[rev-vdW-DF2] the reaction COH* → CO* + H* on Si-terminated PtSi(011) (axes b < a < c) (remark: not checked against measurements; the surface itself rearranges): ΔE of reaction with adsorbates at infinite separation = -1.10 eV
[optB88-vdW//rev-vdW-DF2] dissociation of adsorbed CH2CCHCCH2 into adsorbed CH2CCHCCH and H on the Al/Rh-terminated RhAl(110) surface (remark: not checked against measurements): ΔE of reaction with adsorbates at infinite separation = 0.36 eV
[RPBE//rev-vdW-DF2] splitting of surface-bound AlI into adsorbed aluminum and iodine atoms on Mo(111) (remark: this method puts whole depositions too far uphill): ΔE of reaction with adsorbates at infinite separation = -0.56 eV
[optB88-vdW//rev-vdW-DF2] the reaction SiCl2OC(CH3)(CHC(CH3)(O))* → acac* + SiCl2* on Si-terminated NiSi2(111), acac: acetylacetonate (remark: not checked against measurements): ΔE of reaction with adsorbates at infinite separation = 0.93 eV
[RPBE//r2SCAN+rVV10] bare Ni(100), etch step HBr(g) → Br (on 4 Ni) + H (on 4 Ni) (HBr breaking its H-Br bond), 0.96 nm² cell (remark: not checked against measurements): reaction energy referenced to the separated reactants = -1.78 eV
[optB88-vdW//r2SCAN+rVV10] Cu2O(100) model of the Cu native oxide, with 5.6 bridging OH sites per nm², reaction C2H3O2* + H2 → AcOH + H* at a full inhibitor layer of acetic acid (bound by AcOH + OH* → C2H3O2* + H2O; 5.6 per nm²), supercell area of 1.43 nm² (remark: r2SCAN+rVV10 missed its lab check on layers' densities and losses; the gaseous product is hardly bound there; the reference surface relaxed to a lower form): final-state energy with products adsorbed, relative to reactants at infinite separation = 0.71 eV
[HSE06-D3(BJ)//r2SCAN+rVV10] amorphous Si3N4 with 4.3 NH2 and 4.3 NH per nm², reaction N-H* + HfCp(NMe2)3 → N-Hf(C5H5)(NMe2)2* + HNMe2 (HfCp(NMe2)3 = (cyclopentadienyl)tris(dimethylamido)hafnium) at a full inhibitor layer of methanesulfonic acid (bound by MeSO3H + NH2* → CH3SO3* + NH3; 3.4 per nm²), 1.16 nm² cell (remark: not checked against measurements; a spectator ligand has slipped on or left its metal; its edge-sharing tetrahedra may be unusually reactive; one patch of a glass that a learned potential made; the slab has a lower form): final-state energy with products adsorbed, relative to reactants at infinite separation = 1.65 eV, overall reaction energy, separated reactants to separated products = 1.61 eV
[RPBE//rev-vdW-DF2] Al(CH3)Br_ad → Al(CH3)_ad + Br_ad on Al-terminated γ-TiAl (110) (remark: this method puts whole depositions too far uphill): ΔE of reaction with adsorbates at infinite separation = 0.05 eV
[HSE06-D3(BJ)//r2SCAN+rVV10 with a ωB97M-V cluster correction] dimerized Si0.5Ge0.5(100)-(2×1) with all dimer atoms singly capped by hydrogen, etch step (*Si)Si(OH)3 + H2O(g) → *SiH + Si(OH)4(g) (H2O breaking the last Si-Si back bond; once the site has reacted with 2 H2O), at the Si initially coordinated to three O (1.63, 1.64, 1.65 Å) and one Si (2.36 Å), cleavage of its 2.36 Å bond, 1.22 nm² surface cell (remark: not checked against measurements; may include the relief of strain in an etched pit; one random arrangement of the alloy): overall reaction energy (isolated reactants to isolated products) = -1.14 eV, energy of the adsorbed products relative to the separated reactants = -1.63 eV, energy required to desorb the volatile reaction product = 0.49 eV
[RPBE//rev-vdW-DF2] CH2CHC* + O* → CH2CC* + OH* on Ir(211) (remark: not checked against measurements): ΔE of reaction with adsorbates at infinite separation = -0.10 eV
[ωB97M-V//r2SCAN+rVV10] m-ZrO2(-111) hydroxylated with 4.5 bridging OH nm⁻², reaction MoOF4 → MoOF3* + F*, supercell area of 1.33 nm² (remark: not checked against measurements): final-state energy with products adsorbed, relative to reactants at infinite separation = -1.69 eV
[RPBE//rev-vdW-DF2] decomposition of adsorbed CCHCO to adsorbed CHC and adsorbed CO on the Rh(211) surface (remark: not checked against measurements): ΔE of reaction with adsorbates at infinite separation = -1.09 eV
[RPBE//r2SCAN+rVV10] clean Ru(0001), reaction TiCl2* → TiCl* + Cl* (further dissociation; following TiCl4 → TiCl3* + Cl* and then TiCl3* → TiCl2* + Cl*; the grafted Ti is bonded to four Ru of the surface), surface supercell of 1.01 nm² (remark: not checked against measurements): reaction energy (ΔE_rxn) = 0.78 eV, reaction energy for forming the product at the most favourable site found = 0.41 eV
[RPBE//rev-vdW-DF2] the reaction SiH2Cl2* → SiHCl2* + H* on Si-terminated Mo3Si(110) (remark: not checked against measurements): ΔE of reaction with adsorbates at infinite separation = 0.24 eV
[optB88-vdW//rev-vdW-DF2] SiClN(CH3)2* dissociation to SiN(CH3)2* + Cl* on Ni-terminated δ-Ni2Si(100) (cell axes ordered b < a < c) (remark: not checked against measurements): ΔE of reaction with adsorbates at infinite separation = 0.11 eV
[r2SCAN on r2SCAN+rVV10 geometries] P-doped silica glass (PSG, atomic P/Si = 1/8, Si32P4O74 supercell), reaction P=O + H2O → P(OH)-OH of one molecule with one P=O bond, selected typical bond: 1.45 Å, bonds from target P to O: 1.45, 1.57, 1.57 and 1.58 Å, coordination of the double-bond O: 1 P (remark: the same calculation in r2SCAN+rVV10 missed its lab check on reaction energies; the glass is a bond-switching model): ΔE_rxn (vs. free molecule + empty glass, negative = favourable) = 0.53 eV